DFT results

* Au6AgIn2 (P42/mnm): HSE06 hybrid DFT density of states within about 0.4 eV of the Fermi energy 0.212 states/eV per atom
* YPtSi (No. 62), neutral Y interstitial, 24-site supercell: DFT-LDA density of states within about 0.4 eV of the Fermi energy 0.423 states/eV per atom
* Ag$_3$Cd$_2$BiO$_6$ (No. 12): optPBE-vdW (remark: doubtful: the average over energy may be far from the value at the Fermi level itself, and can even change the other way) density of states within about 0.4 eV of the Fermi energy 0.242 states/eV per atom
* Cu$_2$SiSe$_3$ (No. 44): r2SCAN+SOC density of states within about 0.4 eV of the Fermi energy 0.115 states/eV per atom